zinc-blende gallium monophosphide [#216], point defect Cr_Ga, charge -2, spin 5/2, about Td symmetry, nucleus: P with 4 Ga at 2.35 to 2.37 Å, 5.97 Å from the atom with the most spin, mean of 12 alike | r2SCAN on HSE06 geometries (remark: the isotropic part lacks core polarization) | A_iso(³¹P) 13.2 MHz | axial hyperfine parameter b of phosphorus-31 (with A∥ = a + 2b) 0.77 MHz